formula  case  theory  remark  E_seg vs. substitutional solute in bulk NiAl (E_seg < 0: segregation favored) [eV]
P on the Al sublattice at the Σ9 (221)[1-10] symmetric tilt GB of CsCl-ordered NiAl  replacing Al at the most open boundary site, coverage of one solute atom per 0.74 nm²  r2SCAN  not checked against measurements  -0.68
Cu-for-Ni substitution at the coincidence-site-lattice interface of NiAl(110) with O-terminated α-quartz SiO2(0001)  substituting on the most open Ni site, one solute atom per 1.74 nm², matched at 15:8 surface cells, rotated by 30°, SiO2 strained by 2.9% and 0.8%  r2SCAN  not checked against measurements; an idealized interface, with no sites tried inside the SiO2; the partner has distorted  -0.46